Computed values

Calculations on ZrTi4In3 (space group P4/mmm) with r2SCAN meta-GGA yield a slope of ln(magnetic moment) vs. ln(volume) of 2.07 and a bulk modulus under hydrostatic loading of 96.5 GPa.

Calculations on MnNi$_{3}$O$_{16}$P$_{4}$ (space group Pm) with r²SCAN+U yield a slope of ln(magnetic moment) vs. ln(volume) of 0.81 and a bulk modulus under hydrostatic loading of 74.0 GPa.

Calculations on ZrMoCr (space group Imma) with r2SCAN meta-GGA yield a slope of ln(magnetic moment) vs. ln(volume) of 2.59 and a bulk modulus under hydrostatic loading of 146 GPa.

Calculations on Mn$_{2}$PdTe$_{6}$ (space group P$\bar{3}$1m) with r²SCAN+rVV10 yield a slope of ln(magnetic moment) vs. ln(volume) of 0.60 and a bulk modulus under hydrostatic loading of 38.4 GPa.

Calculations on β-cobalt tetraborate with r²SCAN+U yield a slope of ln(magnetic moment) vs. ln(volume) of 0.01 and a bulk modulus under hydrostatic loading of 232 GPa.

With r2SCAN meta-GGA, we obtain for Ga$_{2}$ScZr$_{2}$ (space group P4/mbm) a slope of ln(magnetic moment) vs. ln(volume) of 1.83 and a bulk modulus under hydrostatic loading of 107 GPa.

With r²SCAN+rVV10, we obtain for Bi$_{4}$Rh$_{4}$Sr$_{3}$ (space group I$\bar{4}$3m) a slope of ln(magnetic moment) vs. ln(volume) of 0.30 and a bulk modulus under hydrostatic loading of 80.1 GPa.

With r2SCAN meta-GGA, we obtain for Fe2Pd8Te (space group C2/m) a slope of ln(magnetic moment) vs. ln(volume) of 0.32 and a bulk modulus under hydrostatic loading of 155 GPa.

Calculations on CuNi$_{3}$O$_{6}$ (space group Cmmm) with r²SCAN+U yield a slope of ln(magnetic moment) vs. ln(volume) of 2.44 and a bulk modulus under hydrostatic loading of 147 GPa.

Calculations on Al$_{3}$CoCuHf$_{3}$Rh (space group P$\bar{6}$) with r2SCAN meta-GGA yield a slope of ln(magnetic moment) vs. ln(volume) of 2.79 and a bulk modulus under hydrostatic loading of 154 GPa.

Calculations on La2MnRh3Sn4 (space group P-4m2) with r2SCAN meta-GGA yield a slope of ln(magnetic moment) vs. ln(volume) of 0.45 and a bulk modulus under hydrostatic loading of 102 GPa.

With r2SCAN meta-GGA, we obtain for FeZn2 (space group I41/amd) a slope of ln(magnetic moment) vs. ln(volume) of 0.58 and a bulk modulus under hydrostatic loading of 124 GPa.

With r2SCAN meta-GGA, we obtain for Fe$_{3}$Pd (space group P4/mmm) a slope of ln(magnetic moment) vs. ln(volume) of 0.39 and a bulk modulus under hydrostatic loading of 175 GPa.

Calculations on BaCo$_{2}$P$_{2}$ (space group I4/mmm) with r2SCAN meta-GGA yield a slope of ln(magnetic moment) vs. ln(volume) of 1.72 and a bulk modulus under hydrostatic loading of 89.3 GPa.

Calculations on EuPd$_{3}$ (space group Pm$\bar{3}$m) with r2SCAN meta-GGA yield a slope of ln(magnetic moment) vs. ln(volume) of 0.11 and a bulk modulus under hydrostatic loading of 113 GPa.

Calculations on Bi$_{2}$MgY (space group P4/nmm) with r²SCAN+rVV10 yield a slope of ln(magnetic moment) vs. ln(volume) of -0.20 and a bulk modulus under hydrostatic loading of 52.5 GPa.

With r2SCAN meta-GGA, we obtain for Al$_{5}$Fe$_{4}$Ru (space group P4/mmm) a slope of ln(magnetic moment) vs. ln(volume) of 1.35 and a bulk modulus under hydrostatic loading of 145 GPa.

With r2SCAN meta-GGA, we obtain for AuFeY$_{4}$ (space group C2/c) a slope of ln(magnetic moment) vs. ln(volume) of 0.84 and a bulk modulus under hydrostatic loading of 45.4 GPa.

Calculations on Eu$_{2}$In (space group Pnma) with r2SCAN meta-GGA yield a slope of ln(magnetic moment) vs. ln(volume) of 0.04 and a bulk modulus under hydrostatic loading of 25.0 GPa.

Calculations on TaTe$_{2}$ (tantalum ditelluride) (space group Fmm2) with r²SCAN+rVV10 yield a slope of ln(magnetic moment) vs. ln(volume) of 1.37 and a bulk modulus under hydrostatic loading of 28.5 GPa.

With r2SCAN meta-GGA, we obtain for ordered Ti$_{3}$Ga$_{0.25}$Al$_{0.75}$ (space group Pmmm) a slope of ln(magnetic moment) vs. ln(volume) of 2.58 and a bulk modulus under hydrostatic loading of 112 GPa.

Calculations on Al$_{11}$FeSr (space group C2/m) with r2SCAN meta-GGA yield a slope of ln(magnetic moment) vs. ln(volume) of 2.09 and a bulk modulus under hydrostatic loading of 74.9 GPa.

Calculations on CoIr$_{7}$ (space group Fm$\bar{3}$m) with r2SCAN meta-GGA yield a slope of ln(magnetic moment) vs. ln(volume) of 0.55 and a bulk modulus under hydrostatic loading of 348 GPa.

Calculations on Ca$_{5}$MnPb$_{3}$ (space group P6$_{3}$/mcm) with r2SCAN meta-GGA yield a slope of ln(magnetic moment) vs. ln(volume) of 0.19 and a bulk modulus under hydrostatic loading of 35.3 GPa.

Calculations on La2Fe2I (space group P63/mmc) with r²SCAN+rVV10 yield a slope of ln(magnetic moment) vs. ln(volume) of 1.08 and a bulk modulus under hydrostatic loading of 50.0 GPa.

With r2SCAN meta-GGA, we obtain for InSbTi$_{6}$ (space group Pm$\bar{3}$) a slope of ln(magnetic moment) vs. ln(volume) of 0.42 and a bulk modulus under hydrostatic loading of 114 GPa.

Calculations on VPd2Pt (space group P4/mmm) with r2SCAN meta-GGA yield a slope of ln(magnetic moment) vs. ln(volume) of 1.52 and a bulk modulus under hydrostatic loading of 197 GPa.

Calculations on FePt$_{2}$Rh$_{8}$ (space group C2/m) with r2SCAN meta-GGA yield a slope of ln(magnetic moment) vs. ln(volume) of 1.05 and a bulk modulus under hydrostatic loading of 265 GPa.

Calculations on Co$_{2}$GaY$_{6}$ (space group Immm) with r2SCAN meta-GGA yield a slope of ln(magnetic moment) vs. ln(volume) of 3.30 and a bulk modulus under hydrostatic loading of 52.9 GPa.

With r2SCAN meta-GGA, we obtain for Ce$_{2}$Ni$_{3}$Si$_{5}$ (space group Ibam) a slope of ln(magnetic moment) vs. ln(volume) of 1.99 and a bulk modulus under hydrostatic loading of 127 GPa.

With r2SCAN meta-GGA, we obtain for C$_{2}$TiV (space group P6$_{3}$/mmc) a slope of ln(magnetic moment) vs. ln(volume) of 3.61 and a bulk modulus under hydrostatic loading of 281 GPa.

With r²SCAN+U, we obtain for O$_{17}$V$_{9}$ (space group P1) a slope of ln(magnetic moment) vs. ln(volume) of 0.21 and a bulk modulus under hydrostatic loading of 199 GPa.